In2Te3 (indium telluride), sheet, in-plane strain: +1%, biaxial
functional: PBEsol
remark: doubtful
strain energy per atom: 1.330 meV per atom

Ti2N2O (No. 36), +1% [100] uniaxial strain
functional: PBE
remark: doubtful: the k-points may have missed a band edge, or a crossing of bands
conduction-band effective mass: 0.99 m₀

ordered Na0.6Li0.4F (No. 139)
functional: SevenNet-l3i5 (machine-learned potential)
mean atomic volume: 11 A^3/atom

MgZnSn2O6 (magnesium zinc tin oxide) (No. 6), +1.5% [010] uniaxial strain
functional: vdW-DF
theoretical Eg (direct): 0.623 eV

InGa2N3 (indium gallium nitride) (No. 119)
functional: r2SCAN+D3(BJ)
conduction-band effective mass: 0.12 m₀

PtVSi (platinum vanadium silicide) (No. 216)
functional: PBEsol
Debye temperature derived from elastic moduli: 288.8 K

GeSi2N4 (No. 74)
functional: SevenNet-l3i5 (machine-learned potential)
mean atomic volume: 9 A^3/atom

Pt-Ag-Cu compound Pt2AgCu3 (No. 6)
functional: EAM (force field)
mean atomic volume: 14 A^3/atom